Cl4 In2 O2 Zn1 in C2/m, monoclinic | vdW-DF-cx | formation energy per atom: -1.41 eV/atom
Au2 Cs1 Sn2 (100) in C2/m, monoclinic | DFT-r2SCAN | surface energy: 0.22 J m⁻²
B solute in (001)-oriented Si (+3% strain) in contact with H at Δμ = −0.11 eV | Our DFT code (r²SCAN) | surface energy (E_surf): 0.394 J m⁻² | clearing chemical potential: -1.08 eV | average surface stress σs: 0.143 N/m | distance to the nearest phase boundary: 0.10 eV
CeThO4 in R-3m | DFT-HSE06 | calculated min. direct gap: 2.99 eV
Ba2 Fe1 Mn1 O6 in Fm-3m, cubic | r²SCAN+U | largest site-resolved magnetic moment: 3.78 μ_B | magnetization: 0.74 T | abs(P(EF)): 23 % | energy of the lowest non-ferromagnetic order relative to the ferromagnetic state: 45 meV per magnetic atom
B2 Re1 Y1 (110) in Pnma, orthorhombic | r²SCAN+rVV10 | surface energy: 2.66 J m⁻²
F5 K1 Pb2 in Imm2, orthorhombic | DFT-r2SCAN | V/N: 19.8 Å³/atom
Ge1 S6 Sn2 in P-31m, trigonal | r²SCAN+rVV10 | net magnetization: 0.00 μ_B/atom
α-AgAlO2 (01-12) | r²SCAN+rVV10 | surface energy: 1.22 J m⁻²
Ga1 Pt1 Ta1 in F-43m, cubic | DFT-r2SCAN | formation energy per atom: -0.69 eV/atom
MgAu2S2 in P41212 | DFT-HSE06 | calculated Eg: 2.74 eV
O5 P1 Re1 in P4/n, tetragonal | DFT-r2SCAN | formation energy per atom: -1.86 eV/atom
40% SnS-alloyed SnSe:Na (N_Na = 10^20.3 cm⁻³, T_growth = 400 °C, anion share = 0.9) | VASP (PBEsol with hybrid band edges) (remark: in holes, at the solubility limit) | log₁₀(doping limit/cm⁻³): 19.83
O8 Pb1 Si2 Th1 in I-4m2, tetragonal | r²SCAN+rVV10 | formation energy per atom: -2.75 eV/atom
CuGaI4 in I-4 | HSE06+D3 | net magnetization: 0.00 μ_B/atom
antifluorite K2PtCl6 in Fm-3m, cubic | DFT-HSE06 | calculated min. direct gap: 3.11 eV